At the r²SCAN level, AgMn2InTe4 (I-42m) shows a total magnetic moment per atom of 0.0 μ_B/atom. According to PBEsol, CdRb₂I₃Cl (Immm, no. 71) (keeping the Rb₂MgI₃Cl lattice) has a lowest optical phonon frequency at Γ (imaginary shown as negative) of -42.18 cm⁻¹, a one-third of the trace of the high-frequency dielectric tensor of 3.834 and a directionally averaged long-wavelength refractive index of 1.958. At the SevenNet-0 (machine-learned potential) level, HgPb₃S₂Se₂ (R3m, no. 160) shows an average volume per atom of 27 Å³ per atom. At the PBEsol level, PtCoCaO₆ (P312, no. 149) (keeping the CaIrPtO₆ lattice) shows a lowest optical phonon frequency at Γ (imaginary shown as negative) of 145.1 cm⁻¹. At the HSE06 level, Cu₂CsCl₂I (P2₁/m, no. 11) shows a formation enthalpy of -1.1 eV per atom. According to SCAN+rVV10, Al₃GaPNAs₂ (Cm, no. 8) (remark: doubtful: the gap is so narrow that the bands may be crossed or inverted) has a calculated band-gap energy of 0.1 eV. According to PBEsol, HgCd₂Mg₂Te₅ (Imm2, no. 44) (biaxially strained by -0.8% in the (100) plane) (remark: doubtful) has a one-third of the trace of the high-frequency dielectric tensor of 8.098 and a directionally averaged long-wavelength refractive index of 2.846. At the MS0 level, Ti4WCo3 (P4/mmm) shows an average volume per atom of 14 Å³ per atom. According to HSE06, Ni₂LaP₂ (I4/mmm, no. 139) (biaxially strained by +1% in the (001) plane) has a density of states N(E) averaged over approximately EF ± 0.2 eV of 0.285 states/eV per atom. At the r2SCAN+D4 level, Ca4Si2Se7S (Pm) (+1.6% biaxial strain in the (100) plane) shows a one-third of the trace of the high-frequency dielectric tensor of 5.276 and a directionally averaged long-wavelength refractive index of 2.297. According to BLYP, ZnNi₂Sc₃ (P4/mmm, no. 123) (biaxially strained by -1.2% in the (100) plane) has an average volume per atom of 17 Å³ per atom. According to PBEsol, ZnBeGe₂N₄ (I4̄, no. 82) (pressure: 4.5 GPa) (remark: without LO-TO splitting) has a maximum zone-center phonon frequency (no LO-TO splitting) of 766 cm⁻¹.